MgSn<sub>2</sub>O<sub>2</sub>(PO<sub>4</sub>)<sub>2</sub> (space group Fdd2) by r2SCAN shifted to the HSE06 gap -> onset of direct absorption at 1 per μm 5.05 eV, computed onset above band gap 0.27 eV, onset of direct absorption at 10 per μm 6.37 eV, direct absorption at 589 nm 0.00 per μm, efficiency of an ideal solar cell 0.5 μm thick by direct absorption 0.0 %
potassium gallium germanide KGaGe (space group P-6m2) by r2SCAN shifted to the HSE06 gap -> refractive index at 589 nm (across c) 2.95, refractive index at 589 nm (along c) 2.43
barium tantalum nitride Ba<sub>5</sub>TaN<sub>5</sub> (space group Pbcm) by r²SCAN -> mean Bader basin volume (Ba) 26.6 Å³, mean Bader basin volume (Ta) 13.1 Å³, mean Bader basin volume (N) 19.7 Å³
calcium nickel silicide CaNi<sub>2</sub>Si (space group R-3m) by r²SCAN -> electrons per atom (filled shells, Ni 3d) 9.0, band centre from the Fermi level (filled shells, Ni 3d) -2.03 eV, electrons per atom (filled shells, Si 3p) 3.5, band centre from the Fermi level (filled shells, Si 3p) -3.60 eV
Y-Pt-Ga compound Y<sub>3</sub>Pt<sub>2</sub>Ga<sub>4</sub> (space group C2/m) by r²SCAN -> states at the Fermi level 0.29 per eV per atom
Cs<sub>2</sub>SeI<sub>6</sub> (space group Fm-3m) by r2SCAN+rVV10 -> energy above hull 0.0 meV/atom, cohesive energy 2.29 eV/atom, density 4.89 g/cm³, formation energy with spin-orbit coupling -0.846 eV/atom
CuNb4S8 (space group P63/mmc) by r²SCAN -> electrons per atom (filled shells, Cu 3d) 9.6, band centre from the Fermi level (filled shells, Cu 3d) -2.40 eV, electrons per atom (filled shells, Nb 4d) 4.1, electrons per atom (filled shells, S 3p) 4.4, band centre from the Fermi level (filled shells, S 3p) -3.50 eV
sodium calcium gold oxide Na<sub>3</sub>Ca<sub>2</sub>AuO<sub>6</sub> (space group C2/m) by r²SCAN -> elastic constant (C11) 175 GPa, elastic constant (C12) 52.9 GPa, elastic constant (C13) 44.2 GPa, elastic constant (C22) 163 GPa, elastic constant (C23) 36.0 GPa, elastic constant (C33) 131 GPa
rubidium indium neptunium oxide Rb<sub>2</sub>InNpO<sub>6</sub> (space group Fm-3m) by r2SCAN shifted to the HSE06 gap with spin–orbit coupling -> refractive index at long wavelengths 2.11, electronic permittivity 4.47, refractive index at 589 nm 2.22, onset of direct absorption at 1 per μm 2.54 eV, computed onset above band gap 0.10 eV, onset of direct absorption at 10 per μm 3.80 eV
ScMgZrCu (space group P4mm) by r²SCAN -> permittivity at 633 nm (ε1) -8.5, permittivity at 633 nm (ε2) 19
Sc-Ti-Ga compound Sc<sub>5</sub>TiGa<sub>6</sub> (space group C2/m) by r²SCAN -> energy of formation -0.60 eV/atom
Sc-Fe-Pt compound Sc<sub>2</sub>Fe<sub>3</sub>Pt (space group P6<sub>3</sub>/mmc) by r²SCAN -> states at Fermi level with spin-orbit coupling 0.61 per eV per atom, cohesive energy with spin-orbit coupling 4.98 eV/atom